Cs1 S3 V2 (Cmcm) / r²SCAN+rVV10 / average volume per atom 26 Å^3/atom
Al3 Ga4 Sr2 Zn1 (P4̄m2) / r2SCAN meta-GGA / DOS at EF 0.20 per eV per atom
K1 Ni1 O8 Se2 (P1̄) / r²SCAN+U / B/G ratio 1.47 / P-wave velocity VP 4.16 km s⁻¹ / speed of sound (transverse waves) 2.49 km s⁻¹ / Debye-averaged speed of sound 2.75 km s⁻¹ / Debye temperature (ΘD) 338 K / minimal lattice thermal conductivity (k_min) 0.86 W m-1 K-1
Ag10 Ba1 La1 (Pmmm) / r2SCAN meta-GGA / Im ε_inter at ħω = 3 eV 4.0 / Im ε_inter at ħω = 5 eV 4.9
PdCuZnAl (F-43m) / r2SCAN meta-GGA / formation energy from the elements -0.5 eV per atom
F6 Ga1 Hf1 In1 (C2) / r2SCAN meta-GGA / effective mass of electrons at an angle of 17° to the crystallographic c axis 0.76 mₑ / electron effective mass m* along a direction tilted 17° from the reciprocal axis a* 2.1 mₑ / electron effective mass along the b axis 18 mₑ
pyrite-type PtSb2 (Pa-3) / r2SCAN meta-GGA / Im ε_inter at ħω = 0.5 eV 6.5 / Im ε_inter at ħω = 0.75 eV 8.0 / Im ε_inter at ħω = 1 eV 20 / Im ε_inter at ħω = 1.25 eV 16 / Im ε_inter at ħω = 1.5 eV 19 / Im ε_inter at ħω = 2 eV 32
Ag2 In2 La3 (C2/m) / r2SCAN meta-GGA / product of resistivity and electron mean free path along the least favourable axis 49.6 ×10⁻¹⁶ Ω m²